DFT results

| compound | method | remark | thermochemical threshold energy at 0 K [eV] |
|---|---|---|---|
| gas-phase ion-pair formation e⁻ + Si(CH2Ph)Cl3 → Si(CH2Ph)Cl2⁺ (rearranged) + Cl⁻ + e⁻ | B2GP-PLYP-D3(BJ)//ωB97X-D3(BJ) | not checked against measurements | 7.97 |